r2SCAN on HSE06 geometries predicts that Ca on Al's site next to Ge on Al's site in wurtzite AlN (space group P63mc) (charge +1, spin 1/2, about C1 symmetry, nucleus: Ca with 5 N at 2.17 to 2.90 Å, part of the defect, 2.21 Å from the atom with the most spin) has a quadrupole coupling eQVzz/h of ⁴³Ca of -3.20 MHz and a net spin on the atom (in its Voronoi cell) of 0.048 electrons.

DD-PBE0 on HSE06 geometries predicts that Ca on Ga's site next to Zn on Ga's site in wurtzite GaN (space group P63mc) (charge -1, spin 1/2, about Cs symmetry, nucleus: Ca with 4 N at 2.21 to 2.26 Å, part of the defect, 2.23 Å from the atom with the most spin) has a quadrupole coupling eQVzz/h of ⁴³Ca of -2.49 MHz and a net spin on the atom (in its Voronoi cell) of 0.041 electrons.

r2SCAN on HSE06 geometries predicts that a Ca–vacancy defect pair (Ca_Zr–V_O) in monoclinic O2Zr (space group P2_1/c) (charge +1, spin 1/2, on the O site with 3 Zr at a mean 2.09 Å, about C1 symmetry, nucleus: Ca with 6 O at 2.21 to 2.33 Å, part of the defect, 2.27 Å from the atom with the most spin) (remark: this charge is never the stable one) has a quadrupole coupling eQVzz/h of ⁴³Ca of -6.01 MHz and a net spin on the atom (in its Voronoi cell) of -0.001 electrons.

DD-PBE0 on HSE06 geometries predicts that Ca on Hf's site next to interstitial Cu in monoclinic HfO2 (space group P21/c) (charge 0, spin 1/2, about C1 symmetry, nucleus: Ca with 7 O at 2.19 to 2.40 Å and 1 Cu at 2.52 Å, part of the defect, 2.52 Å from the atom with the most spin) has a quadrupole coupling eQVzz/h of ⁴³Ca of 1.26 MHz and a net spin on the atom (in its Voronoi cell) of -0.003 electrons.

r2SCAN on HSE06 geometries predicts that Ca on Ga's site next to N on O's site in beta-Ga2O3 (space group C2/m) (charge +3, spin 1/2, on the O site with 3 Ga at a mean 1.91 Å and the Ga site with 6 O at a mean 2.00 Å, about C1 symmetry, nucleus: Ca with 5 O at 2.13 to 2.33 Å, part of the defect, 3.39 Å from the atom with the most spin) has a quadrupole coupling eQVzz/h of ⁴³Ca of -8.47 MHz and a net spin on the atom (in its Voronoi cell) of 0.003 electrons.

HSE predicts that a Ca–Ca defect pair (Ca_Al–Ca_Al) in alpha-Al2O3 (space group R-3c) (charge -1, spin 1/2, about C1 symmetry, nucleus: Ca with 6 O at 2.05 to 2.40 Å, part of the defect, 2.22 Å from the atom with the most spin) has a quadrupole coupling eQVzz/h of ⁴³Ca of -5.46 MHz, a field-gradient asymmetry η of 0.32, a net spin on the atom (in its Voronoi cell) of -0.005 electrons, a net s spin on the atom (in its PAW sphere) of -0.003 electrons and a net d spin on the atom (in its PAW sphere) of -0.005 electrons.